First-principles data

PBEsol predicts that a (010) slab of In6P3Sb2As (#8) (t_film = 13.0 Å) has an average nearest-neighbour interatomic distance of 2.590 Å, a z_max − z_min of the slab's atomic positions of 11.93 Å and a closest atom–atom distance of 2.517 Å.
PBEsol predicts that a (001) slab of W3Ge2Si4 (#12) (t_film = 13.5 Å) has an average nearest-neighbour interatomic distance of 2.558 Å, a z_max − z_min of the slab's atomic positions of 12.68 Å and a closest atom–atom distance of 2.493 Å.
r2SCAN gives a (001) slab of alpha-lead difluoride (t_film = 11.5 Å) an average nearest-neighbour interatomic distance of 2.381 Å, a z_max − z_min of the slab's atomic positions of 9.700 Å and a closest atom–atom distance of 2.269 Å.
PBEsol predicts that a (100) slab of Ga2AlSb3 (#44) (t_film = 6.5 Å) has an average nearest-neighbour interatomic distance of 2.651 Å, a z_max − z_min of the slab's atomic positions of 4.900 Å and a closest atom–atom distance of 2.640 Å.
PBE predicts that the (010) surface of IrPtGe2 (Pmc21) (18.8 Å film) has an average nearest-neighbour interatomic distance of 2.472 Å, a z_max − z_min of the slab's atomic positions of 17.34 Å and a closest atom–atom distance of 2.429 Å.
PBE+D3(BJ) gives a sheet of Sn3S5Se (R3) (3 layers) an average nearest-neighbour interatomic distance of 2.595 Å, a thickness between the outermost atoms of 14.93 Å and an average spacing between adjacent layers of 5.904 Å.
r2SCAN predicts that a (100) slab of NaCuSe (#129) (t_film = 10.1 Å) has an average nearest-neighbour interatomic distance of 2.567 Å, a z_max − z_min of the slab's atomic positions of 8.336 Å and a closest atom–atom distance of 2.386 Å.
PBEsol gives an isolated sheet of VCoCr2Cl12 an average nearest-neighbour interatomic distance of 2.281 Å, a thickness between the outermost atoms of 2.737 Å, an a-axis lattice constant of 5.904 Å, a cell length b of 10.19 Å, an average distance from Co to its 6 nearest neighbors of 2.229 Å and an average distance from V to its 6 nearest neighbors of 2.348 Å.
r2SCAN predicts that a (11-20) slab of delafossite LaCuO2 (#166) (t_film = 5.7 Å) has an average nearest-neighbour interatomic distance of 1.921 Å, a z_max − z_min of the slab's atomic positions of 3.639 Å and a closest atom–atom distance of 1.787 Å.
PBE predicts that a (11-20) slab of Ge2Si3C3Sn2 (#160) (t_film = 7.3 Å) has an average nearest-neighbour interatomic distance of 2.046 Å, a z_max − z_min of the slab's atomic positions of 7.076 Å and a closest atom–atom distance of 1.800 Å.
PBE+D3(BJ) predicts that an isolated sheet of palladium thiophosphate (#164) (layer number N = 1) has an average nearest-neighbour interatomic distance of 2.110 Å, a thickness between the outermost atoms of 8.739 Å and an a-axis lattice constant of 6.776 Å.
PBE gives a (100) slab of Na2BiSbO4 (#5) (t_film = 8.8 Å) an average nearest-neighbour interatomic distance of 2.125 Å, a z_max − z_min of the slab's atomic positions of 8.033 Å and a closest atom–atom distance of 1.986 Å.
PBE predicts that the (100) surface of RhAuPb4 (I422) (14.2 Å film) has an average nearest-neighbour interatomic distance of 2.889 Å, a z_max − z_min of the slab's atomic positions of 12.92 Å and a closest atom–atom distance of 2.735 Å.
rev-vdW-DF2 predicts that an isolated sheet of Sn2SSe (#11) (layer number N = 1) has an average nearest-neighbour interatomic distance of 2.680 Å, a thickness between the outermost atoms of 8.457 Å, an a-axis lattice constant of 4.137 Å and a cell length b of 4.374 Å.
PBE+D3(BJ) gives an isolated sheet of TaWS2Se2 (#8) (layer number N = 1) an average nearest-neighbour interatomic distance of 2.477 Å, a thickness between the outermost atoms of 3.392 Å, an a-axis lattice constant of 3.304 Å and a cell length b of 5.729 Å.
PBE+D3(BJ) predicts that an isolated sheet of antimony(III) sulfide (#166) (3 monolayers) has an average nearest-neighbour interatomic distance of 2.705 Å, a thickness between the outermost atoms of 24.66 Å and an average spacing between adjacent layers of 9.085 Å.